At the PBEsol+SOC level, Mn2Ni3Ag (P4/mmm) shows a total magnetic moment per atom of 1.43 μB per atom.
According to HSE06, monoclinic Cu2ZnSiSeSTe2 (No. 8) has a formation energy of -0.42 eV/atom.